Formula & Space group & System & Functional & Remark & Result \\
\hline
CoNi4Si10 & Immm & +2% biaxial strain in the (010) plane, other dimensions held & DFT (PBEsol) & - & mean nearest-neighbour (NN) spacing 2.335 angstrom; d$_{min}$(Si–first shell) 2.321 angstrom; longest Si–X distance (X = first-shell neighbor) 2.715 angstrom \\
WSSe & - & 2D sheet, same cell size and shape as SnSSe & DFT (PBEsol) & - & mean nearest-neighbour (NN) spacing 2.524 angstrom; out-of-plane distance between the outermost atoms 2.735 angstrom; W-site bond length averaged over the 6 nearest neighbours 2.549 angstrom \\
cubic CsTlCl3 & Fm-3m & +3% uniaxial strain along [111], other dimensions held & DFT (LDA) & - & mean nearest-neighbour (NN) spacing 2.844 angstrom; d$_{min}$(Cs–first shell) 3.728 angstrom; longest Cs–X distance (X = first-shell neighbor) 4.083 angstrom \\
PbSnTe$_2$ (lead tin telluride) & Pmma, no. 51 & (001) plane strained biaxially by +1%, remaining dimensions unchanged & DFT (r2SCAN) & - & mean nearest-neighbour (NN) spacing 3.250 angstrom; d$_{min}$(Sn–first shell) 3.226 angstrom; longest Sn–X distance (X = first-shell neighbor) 3.252 angstrom \\
Li$_2$NiTiS$_4$ (lithium nickel titanium sulfide) & P2/m, no. 10 & uniaxial [001] strain of +2%, laterally clamped & DFT (PBEsol) & - & mean nearest-neighbour (NN) spacing 2.373 angstrom; d$_{min}$(Li–first shell) 2.494 angstrom; longest Li–X distance (X = first-shell neighbor) 2.971 angstrom \\
MoN & P63/mmc & -2.4% biaxial strain in the (0001) plane, other dimensions held & DFT (r2SCAN) & - & mean nearest-neighbour (NN) spacing 2.127 angstrom; d$_{min}$(Mo–first shell) 2.108 angstrom; longest Mo–X distance (X = first-shell neighbor) 2.182 angstrom \\
FeSe & - & sheet, +3% biaxial strain in its plane & DFT (PBE) & doubtful & mean nearest-neighbour (NN) spacing 2.313 angstrom; out-of-plane distance between the outermost atoms 2.654 angstrom; d$_{min}$(Fe–first shell) 2.313 angstrom; longest Fe–X distance (X = first-shell neighbor) 2.679 angstrom \\
AgGaSeTe & - & sheet, on the lattice of InGaSeTe & DFT (PBEsol) & - & mean nearest-neighbour (NN) spacing 2.501 angstrom; out-of-plane distance between the outermost atoms 4.469 angstrom; Ag-site bond length averaged over the 4 nearest neighbours 2.441 angstrom \\